When a (1 0 0)-oriented Y2Ge5 surface in #59 (7.8-Å-thick slab) is calculated with HSE, the calculated energy band gap is 0.00 eV.

When ThCr2Si2-type NdCo2P2 is calculated with HSE, the total magnetic moment per atom is 1.04 μB/atom.

When a (10-10)-oriented Sc6ZnBi2 surface in #189 (20.2-Å-thick slab) is calculated with GGA-PBEsol, the N(E) within ~0.2 eV of EF is 1.617 states/eV per atom.

When a neutral vacant niobium site (site 4 of 5) in Nb12Pd3In in #47 (32-atom host supercell) is calculated with r2SCAN+SOC, the N(E) within ~0.4 eV of EF is 0.996 states/eV per atom.

When Cu3Sn in I4/mmm is calculated with GGA-PBEsol, the N(E) within ~0.4 eV of EF is 0.293 states/eV per atom.

When a freestanding sheet of V2MoS6 in #12 (layer count 1) is calculated with DFT-LDA, the N(E) within ~0.2 eV of EF is 0.427 states/eV per atom.

When SrV2O6 in #12 is calculated with HSE, the reciprocal of the direction-averaged inverse hole effective mass is 1.609 m_e.

When a neutral Ga interstitial in TaZn2Ga4 in I4/mmm (28-atom cell, from the pure elements) is calculated with HSE (remark: doubtful: it includes the strain energy of another functional's geometry), the E_form is 1.04 eV.

When the (100) surface of Zn5S2Te3 in I-4m2 (4.1 Å film) is calculated with r²SCAN, the EA is 3.25 eV.

When a neutral vacant gallium site (site 1 of 2) in ordered LaGa0.8Al0.2 in #123 (40-atom host supercell) is calculated with DFT-LDA, the N(E) within ~0.4 eV of EF is 0.719 states/eV per atom.

We ran HSE on a neutral Al-on-In antisite (next to 4 P) in In3AlP3Sb in Pm (32-atom cell, from the pure elements) (remark: doubtful: it includes the strain energy of another functional's geometry) and found that its E_form is -0.30 eV.

We ran r²SCAN on a (10-10)-oriented La3RhNi2Sn3 surface in #189 (19.2-Å-thick slab) and found that its average nearest-neighbour interatomic distance is 2.827 Å, its z_max − z_min of the slab's atomic positions is 17.92 Å and its minimum nearest-neighbour distance is 2.631 Å.

We ran SCAN on ordered Sc0.5Al0.5N in #156 and found that its calculated minimum direct energy gap is 3.431 eV.

When neutral selenium on the sulfur site (site 1 of 4) in Hf2PtS4Se2 in #156 (36-atom cell, μi = μi(pure element)) is calculated with LAK (remark: doubtful: it includes the strain energy of another functional's geometry), the E_form is 0.68 eV.

We ran GGA-PBEsol on Nb2Mn3Pt in #166 and found that its cell length a is 4.728 Å and its c-axis lattice parameter is 12.62 Å.

When calcium incorporated on the indium sublattice in InGaZnO4 in #160 (1/4 substitution) is calculated with r²SCAN, the cell length a is 3.364 Å, the c-axis lattice parameter is 25.40 Å, the average bond length at the dopant site (6 nearest neighbors) is 2.329 Å and the relative change in volume per atom is 1.123 %.